Q: What does HSE06@PBE give for a two-dimensional structure of MoS2 (-1.6% in-plane biaxial strain)?
A: The ionisation energy is 5.98 eV.

Task: estimate the r²SCAN result for a two-dimensional structure of W3S5Se (remark: doubtful).
Answer: ionisation energy 5.66 eV

Q: What does HSE06@PBE give for a sheet of Sb2SeTe2 (+2% biaxial strain in its plane) (remark: doubtful)?
A: The ionisation energy is 5.36 eV.

Task: estimate the r²SCAN result for a sheet of BiSbSeTe2.
Answer: ionisation energy 5.28 eV

Q: What does r²SCAN give for a sheet of BiSbSe3 (remark: doubtful)?
A: The ionisation energy is 5.97 eV.

Task: estimate the HSE06@PBE result for a two-dimensional structure of ordered W0.5Mo0.5O3 (+1.5% in-plane biaxial strain) (remark: doubtful).
Answer: ionisation energy 9.99 eV

Q: What does LDA give for a sheet of CdSe (remark: doubtful)?
A: The ionisation energy is 6.27 eV.

Q: What does LAK give for a two-dimensional structure of TaHgSeS2?
A: The ionisation energy is 6.37 eV.

Q: What does GGA-PBEsol give for a sheet of SnPbSe2 (remark: doubtful)?
A: The ionisation energy is 4.17 eV.

Task: estimate the RPBE result for a sheet of GeSb2SeTe3 (-2.4% biaxial strain in its plane) (remark: doubtful).
Answer: ionisation energy 4.58 eV

Task: estimate the GGA-PBEsol result for a two-dimensional structure of PbO (in the unit cell of SnO).
Answer: ionisation energy 4.97 eV

Task: estimate the r²SCAN result for a two-dimensional structure of CdCl2 (+1% in-plane biaxial strain).
Answer: ionisation energy 8.40 eV

Q: What does GGA-PBEsol give for a two-dimensional structure of Zr3Cl4F2 (-0.75% in-plane uniaxial strain perpendicular to the shortest lattice vector)?
A: The ionisation energy is 4.03 eV.

Q: What does PBE0 give for a two-dimensional structure of Ga6Te3Se2S (+6% uniaxial strain along the shortest lattice vector, other dimensions fixed) (remark: doubtful)?
A: The ionisation energy is 6.52 eV.

Task: estimate the PBEsol+D3 result for a two-dimensional structure of BiCl3 (-1.2% in-plane biaxial strain).
Answer: ionisation energy 7.58 eV

Task: estimate the LAK result for a two-dimensional structure of ordered Hf0.5Zr0.5S2 (+2% in-plane biaxial strain).
Answer: ionisation energy 6.96 eV